When Rb₃CuTe₂ [R-3c, rhombohedral] is calculated with r²SCAN+rVV10, the quadrupole coupling size (Cu) is 46.0 MHz, the highest NQR line (Cu) is 23.0 MHz, the field gradient Vzz (Te) is 14.0 ×10²¹ V/m² and the field gradient's asymmetry (Te) is 0.00. When Y₃Pt₂Au [Cmmm, orthorhombic] is calculated with DFT-r2SCAN, the calculated band gap with spin-orbit coupling is 0.00 eV. We ran DFT-r2SCAN on Y₄Mn₇Ge₆ [Im-3m, cubic] and found that its shear modulus is 58.9 GPa, its Young's modulus is 143 GPa, its Poisson ratio is 0.21, its density is 6.29 g/cm³, its hydrostatic bulk modulus is 81.9 GPa and its universal anisotropy index is 0.09. When SrSn₂Te₃ [Immm, orthorhombic] is calculated with DFT-HSE06, the calculated band gap is 0.98 eV.